Ti4Rh7Ge6 (Im-3m) by DFT (r2SCAN) → avg. Bader charge (Ti) 1.53 e, avg. Bader charge (Rh) -0.81 e, avg. Bader charge (Ge) -0.08 e
Gd$_3$O$_4$Br (Cmcm, #63) by DFT (r2SCAN) → volume 18.1 Å^3/atom
Al<sub>5</sub>PdTi<sub>4</sub> (P4/mmm) by DFT (r2SCAN) → shear modulus μ 72.6 GPa, Young's modulus of elasticity 182 GPa, Poisson's ratio ν 0.25, volumetric mass density 4.57 g/cm³, incompressibility K 123 GPa, universal anisotropy index (5G_V/G<sub>R</sub> + K<sub>V</sub>/K<sub>R</sub> − 6) 1.2
Li<sub>2</sub>MoNa<sub>2</sub>O<sub>4</sub> (P-1) by r2SCAN+U → separation of the two highest valence bands in the VBM spin channel 0.36 eV
Ag4Au4Sn (I4/mmm) by DFT (r2SCAN) → shear modulus μ 22.7 GPa, Young's modulus of elasticity 63.8 GPa, Poisson's ratio ν 0.41, volumetric mass density 13.7 g/cm³, incompressibility K 116 GPa, universal anisotropy index (5G_V/G<sub>R</sub> + K<sub>V</sub>/K<sub>R</sub> − 6) 1.5
Br<sub>6</sub>CsHgU (P-31c) by r2SCAN+U → avg. Bader charge (Cs) 0.90 e, avg. Bader charge (Hg) 0.06 e, avg. Bader charge (U) 2.29 e, avg. Bader charge (Br) -0.54 e
GeOSe (Cc) by hybrid DFT (HSE06) → calculated VBM–CBM gap 2.80 eV
Ag3Co2Cl8 (C2/m) by hybrid DFT (HSE06) → calculated VBM–CBM gap 0.00 eV
BiO<sub>6</sub>SbV (C2/c) by r2SCAN+U → size of the V NMR quadrupolar coupling C<sub>Q</sub> 9.06 MHz, highest NQR transition frequency for V 1.94 MHz, electric field gradient V<sub>zz</sub> at Sb -8.95 ×10²¹ V/m², (V<sub>xx</sub> − V<sub>yy</sub>)/V<sub>zz</sub> at the Sb site 0.66, size of the Sb NMR quadrupolar coupling C<sub>Q</sub> 118 MHz, highest NQR transition frequency for Sb 32.9 MHz
FePdCu (P21/m) by DFT (r2SCAN) → ω<sub>p</sub> 5.56 eV, root-mean-square Fermi velocity 5.95 ×10⁵ m/s, λ × ρ<sub>0</sub> 12.2 ×10⁻¹⁶ Ω m², minimum unscreened plasma frequency 5.43 eV, maximum Drude plasma frequency 5.81 eV, resistivity × MFP along the best axis 11.5 ×10⁻¹⁶ Ω m²
Ba5Sb2P (C2/c) by r2SCAN+rVV10 → B/G ratio 2.13, longitudinal sound velocity v<sub>L</sub> 3.06 km/s, speed of sound (transverse waves) 1.65 km/s, average sound velocity 1.84 km/s, Debye temperature T<sub>D</sub> 157 K, minimum lattice contribution to the thermal conductivity 0.29 W m⁻¹ K⁻¹
O<sub>9</sub>Se<sub>3</sub>Tl<sub>2</sub> (P2<sub>1</sub>/c) by r2SCAN+rVV10 → density of states effective mass of holes 14 m_e, effective density of states for holes at T = 300 K 1.3e+21 per cm³, energy separation ΔE to the next valence band 0.00 eV
Rb2Cu2ThSe4 (C2/m) by r2SCAN+rVV10 → avg. Bader charge (Rb) 0.79 e, avg. Bader charge (Cu) 0.35 e, avg. Bader charge (Th) 2.18 e, avg. Bader charge (Se) -1.11 e
AgAuLaY (F-43m) by DFT (r2SCAN) → n(Ag 4d) per atom summed over filled states 9.7, DOS-weighted average of E − E<sub>F</sub> over occupied Ag 4d states -5.24 eV, n(Au 5d) per atom summed over filled states 9.6, DOS-weighted average of E − E<sub>F</sub> over occupied Au 5d states -4.88 eV
Ag<sub>3</sub>F<sub>7</sub>Ni<sub>2</sub> (I4/mmm) by r2SCAN+U → electric field gradient V<sub>zz</sub> at Ni -0.59 ×10²¹ V/m², (V<sub>xx</sub> − V<sub>yy</sub>)/V<sub>zz</sub> at the Ni site 0.00, size of the Ni NMR quadrupolar coupling C<sub>Q</sub> 2.32 MHz, highest NQR transition frequency for Ni 1.16 MHz
B<sub>5</sub>K<sub>3</sub>O<sub>10</sub>Zn (P2<sub>1</sub>/c) by hybrid DFT (HSE06) → calculated VBM–CBM gap 6.10 eV
Au<sub>8</sub>CaIn<sub>3</sub> (R3m) by DFT (r2SCAN) → reflectance at 450 nm 56 %, reflectance at 550 nm 59 %, reflectance at 633 nm 65 %, reflectance at 650 nm 66 %
MgNiSn (F-43m), 119Sn Mössbauer spectrum by DFT (r2SCAN) → tin isomer shift referenced to SnO<sub>2</sub> or CaSnO<sub>3</sub> 1.77 mm/s, ΔE<sub>Q</sub>(Sn) 0.00 mm/s
Sc6Ge2As3Te (C2/m) by DFT (r2SCAN) → DOS(E<sub>F</sub>) 0.29 per eV per atom
Co<sub>3</sub>Fe<sub>4</sub> (C2/m) by DFT (r2SCAN) → orbital-resolved DOS at E<sub>F</sub> for Fe 3d (eV⁻¹ per Fe atom) 0.32, orbital-resolved DOS at E<sub>F</sub> for Co 3d (eV⁻¹ per Co atom) 0.28
CrGaRhRu (F-43m) by DFT (r2SCAN) → avg. Bader charge (Cr) 0.97 e, avg. Bader charge (Ru) -0.64 e, avg. Bader charge (Rh) -0.80 e, avg. Bader charge (Ga) 0.47 e
NiPtRh<sub>2</sub>Sc<sub>4</sub> (R-3m) by DFT (r2SCAN) → d(log moment)/d(log volume) 4.16, incompressibility K 140 GPa
IrLi<sub>2</sub>Mg (P-43m) by DFT (r2SCAN) → calculated fundamental gap including spin–orbit effects 0.00 eV
Ca2AuGa (Amm2) by DFT (r2SCAN) → n(Au 5d) per atom summed over filled states 9.8, DOS-weighted average of E − E<sub>F</sub> over occupied Au 5d states -4.90 eV, n(Ga 4s) per atom summed over filled states 1.6, DOS-weighted average of E − E<sub>F</sub> over occupied Ga 4s states -6.10 eV, n(Ga 4p) per atom summed over filled states 3.1, DOS-weighted average of E − E<sub>F</sub> over occupied Ga 4p states -1.80 eV
C<sub>12</sub>H<sub>4</sub>Cl<sub>8</sub>CrN<sub>2</sub> (C2/c) by r2SCAN+rVV10 → size of the N NMR quadrupolar coupling C<sub>Q</sub> 1.05 MHz, highest NQR transition frequency for N 0.958 MHz
Ba8NiAu3 (C222) by DFT (r2SCAN) → bulk modulus B<sub>0</sub> 14 GPa
AlPS<sub>2</sub>Se<sub>2</sub> (P222) by r2SCAN+rVV10 shifted to the HSE06 gap → refractive index along the a axis at 589 nm 2.28, refractive index along the b axis at 589 nm 2.32, refractive index n<sub>c</sub> at 589 nm 2.20
CHfSnZr (P-6m2) by DFT (r2SCAN) (remark: metallic, and in good metals electrons carry most of the heat) → Wiedemann–Franz estimate of κ<sub>e</sub> at T = 300 K 39 W m⁻¹ K⁻¹, B/G ratio 1.58, longitudinal sound velocity v<sub>L</sub> 5.28 km/s, speed of sound (transverse waves) 3.10 km/s, average sound velocity 3.43 km/s, Debye temperature T<sub>D</sub> 392 K, minimum lattice contribution to the thermal conductivity 0.94 W m⁻¹ K⁻¹
Hf<sub>5</sub>In<sub>3</sub>Zn (P6<sub>3</sub>/mcm) by DFT (r2SCAN) → N(E<sub>F</sub>) including spin-orbit coupling 0.61 per eV per atom
CGeTiV (P-6m2) by DFT (r2SCAN) → volume 12.5 Å^3/atom
GeRu<sub>2</sub>Zn<sub>2</sub> (P4/mbm) by DFT (r2SCAN) → average Bader volume of Ru 17.1 Å^3, average Bader volume of Zn 12.7 Å^3, average Bader volume of Ge 15.2 Å^3
AgNiSb<sub>6</sub> (C2/m) by r2SCAN+rVV10 → closest Ni–Sb contact distance 2.55 Å, closest Ag–Sb contact distance 2.75 Å